Computed values

Formula	Space group	Case	Theory	Remark	Result
gas-phase reaction MoO2Cl2 + C6H5OH → MoO2(OC6H5)Cl + HCl	-	second reactant: a molecular model of a phenolic hydroxyl; surface modeled: an oxidised carbon mask, or a resist	ωB97M-V//ωB97X-D3(BJ)	not checked against measurements	enthalpy barrier at 298 K with respect to the free reactants on the singlet potential energy surface 40.8 kJ mol⁻¹
gas-phase dissociative ionization e⁻ + MgCl(NMe2) → Mg(NMe2)⁺ + Cl + 2 e⁻	-	-	PBE0-D3(BJ)//ωB97X-D3(BJ)	not checked against measurements; a ground state's spin is unsure	Eth (thermochemical, 0 K) 11.46 eV
amorphous SiO₂ with 4.1 OH/nm²	-	reaction O-[C4H12NSi]* + Hf(NEtMe)4 → O-Hf(NEtMe)3* + [C4H12NSi]NEtMe (Hf(NEtMe)4 = tetrakis(ethylmethylamido)hafnium) at a full inhibitor layer of bis(dimethylamino)dimethylsilane (bound by SiMe2(NMe2)2 + H* → SiC4H12N* + C2H7N; 2.1 per nm²), less one molecule per cell,, 1.45 nm² slab cell, gas phase at 10 Pa	transition-state theory on ωB97M-V//r²SCAN+rVV10	not checked against measurements; one patch of a glass that a learned potential made; the reference layer relaxed to a lower form; the slab has a lower form; with estimated vibrations	log₁₀ of the net reaction rate per surface site (s⁻¹) at 150 °C, side reactions ignored -13.2; log₁₀ of the net reaction rate per surface site (s⁻¹) at 250 °C, side reactions ignored -11.3; log₁₀ of the net reaction rate per surface site (s⁻¹) at 350 °C, side reactions ignored -10.0
amorphous In-Ga-Zn-O (In:Ga:Zn = 3:1:2)	-	O atom (bonded to 1 In, 1 Ga and 2 Zn; 3.49 Å from the defect) at interstitial H (charge -1; as H on metal; nearest metals Ga at 1.6 Å, In at 2.2 Å, Zn at 3.2 Å, Zn at 3.3 Å and Zn at 3.3 Å)	LAK on r²SCAN geometries	such values missed their lab check; a learned potential made the glass; usually not the lowest form at this charge	C_Q (e²qQ/h) of ¹⁷O 2.78 MHz
amorphous Al2O3	-	reaction Al-O + HF → Al-F + H-O of one molecule with one Al-O bond, at one 1.85 Å bond picked for a low transition state, with the attacked Al bonded to 5 O, and the leaving O to 3 Al at angles of 92° and 145° to the bond, in the product	r²SCAN+rVV10	a learned potential made the glass; the attacked bond doesn't fully break	net atomic charge on the attacked Al (Bader) 2.52 e; atoms-in-molecules (AIM) net charge of the leaving oxygen -1.56 e; Bader charge on the F atom of the molecule -0.86 e; Bader charge on the transferred H atom 0.68 e
the reaction AlH(CH3)Cl* → AlH(CH3)* + Cl* on Al-terminated Al3Ta(110)	-	-	harmonic transition-state theory on RPBE//rev-vdW-DF2	-	log10 kf(200 °C) in s⁻¹ 9.0; log10 kf(300 °C) in s⁻¹ 9.7; log10 kf(400 °C) in s⁻¹ 10.2; log10 of the reverse rate constant in s⁻¹ at 300 °C, per site at unit coverages 12.4; log10 of the reactive sticking coefficient at 300 °C 0.0
aqueous-phase oxidation of SiH₂(OH)-SiH₂SiH₃ (a model cluster for silicon) by HO₂⁻ at the Si-Si bond	-	3 additional explicit water molecules, 1 M etchant, stepwise oxidation	LC-ωPBE-D3(BJ)/SMD//B3LYP-D4	this method missed its lab check; the change with temperature is unreliable	log10(k_Eyring/s⁻¹) per bond at 80 °C with 1 mol/L etchant 5.5
clean (100)-oriented TiN surface	-	reaction Ru(dmbd)(CO)3 → Ru(CO)3* + dmbd* (Ru(dmbd)(CO)3 = tricarbonyl(2,3-dimethylbutadiene)ruthenium) at a full inhibitor layer of ethanol (bound by EtOH → C2H5O* + ½ H2; 6.7 per nm²), less one molecule per cell,, slab cell with a surface area of 1.78 nm²	rev-vdW-DF2//r²SCAN+rVV10	not checked against measurements; a structure isn't fully relaxed; from a constrained structure, not a true saddle	ETS relative to the separated reactants 1.97 eV; shift of the transition-state energy by the inhibitor, inhibited less uninhibited surface, each at its best site 2.46 eV
gas-phase reaction Nb(NMe2)5 → Nb(NMe2)4 + NMe2	-	-	a collision-limit estimate on ωB97M-V//PBE0-D3(BJ)	not checked against measurements	common logarithm of an upper bound on the high-pressure-limit rate constant in s⁻¹ at 200 °C -2.0; common logarithm of an upper bound on the high-pressure-limit rate constant in s⁻¹ at 300 °C 1.8; common logarithm of an upper bound on the high-pressure-limit rate constant in s⁻¹ at 400 °C 4.5
Σ31 (7-32)[11-2] symmetric tilt grain boundary in CsCl-type IrAl	-	-	LAK + Landauer transport	the same calculation in r2SCAN missed its lab check on pure metals' clean boundaries	areal resistance 9.63 fΩ m²; mean electron reflection probability 73.1 %; area-normalized Landauer conductance 0.07594 ×10¹⁵ S/m²
amorphous TiO2 with 4.1 OH per nm²	-	tricarbonyl(trimethylenemethane)ruthenium adsorbed on a full inhibitor layer of butylphosphonic acid (bound by BuPO3H2 + OH* → PC4H10O3* + H2O; 3.4 per nm²), 1.46 nm² cell, gas at 10 Pa	transition-state theory on r²SCAN+rVV10	not checked against measurements; one patch of a glass that a learned potential made; with estimated vibrations	log10 of the equilibrium site occupancy (fraction of sites) by the intact molecule at 250 °C, neglecting reactions -7.4
rhombohedral ZnInGaO₄	R3m	sodium at the indium position	r2SCAN	-	number of singly occupied orbitals in the 0 charge state 0.0; number of singly occupied orbitals in the -1 charge state 1; number of singly occupied orbitals in the -2 charge state 0.0